Simulation summary

Pt-Au compound PtAu₂ (space group #164) by CHGNet 0.3.0 (machine-learned potential) (remark: without LO-TO splitting) => ω_max(Γ) 116 1/cm
Co-Pt compound CoPt₂ (space group #71), in the unit cell of RhPt₂ by DFT-HSE06 (remark: without LO-TO splitting) => ω_max(Γ) 205 1/cm
InGa4PAs4 (space group R3m), -0.75% biaxial strain in the (0001) plane by DFT-r2SCAN (remark: without LO-TO splitting) => ω_max(Γ) 364 1/cm
lanthanum nickel oxide LaNiO₄ (space group #2) by CHGNet 0.3.0 (machine-learned potential) (remark: without LO-TO splitting) => ω_max(Γ) 937 1/cm
KTaO3 (space group Cmmm) by DFT-r2SCAN (remark: without LO-TO splitting) => ω_max(Γ) 818 1/cm [experiment: KTaO3 (phase not stated): highest zone-centre phonon 830 cm⁻¹ (80 K, LO4 mode, differential Raman)]
MoSi2-type Au₂Al, (110) in-plane biaxial strain of +2% by EAM (force field) (remark: without LO-TO splitting) => ω_max(Γ) 214 1/cm
rubidium palladium selenide Rb₂Pd₃Se₄ (space group #69) by DFT-PBEsol (remark: without LO-TO splitting) => ω_max(Γ) 256 1/cm
Zr3N2 (space group R-3m), on the lattice of Ti3N2 by DFT-PBEsol (remark: without LO-TO splitting) => ω_max(Γ) 727 1/cm